Simulation summary

| Formula | Space group | Case | Method | Remark | Arrhenius activation energy of the Os net-transport diffusion coefficient (not the tracer one) at 300 °C [eV] | lg D of Os at 100 °C, mass-transport diffusivity rather than tracer diffusivity, D in cm² s⁻¹ | lg D of Os at 300 °C, mass-transport diffusivity rather than tracer diffusivity, D in cm² s⁻¹ | lg D of Os at 400 °C, mass-transport diffusivity rather than tracer diffusivity, D in cm² s⁻¹ |
|---|---|---|---|---|---|---|---|---|
| OsSi | Pm-3m | stoichiometric crystal | PBEsol + transition-state theory with r2SCAN vibrations | the same calculation in r2SCAN missed its lab check on diffusion in compounds; a lower path may exist | 5.04 | -68.8 | -45.0 | -38.5 |